Calculated properties

| crystal | system | method | remark | spring constant along the Cu–Ge axis for each of the 4 nearest Ge atoms [eV/Å²] |
|---|---|---|---|---|
| Ge | substitutional Cu, defect charge of -3 | r2SCAN | sensitive to a small gap between the defect's levels | 6.7 |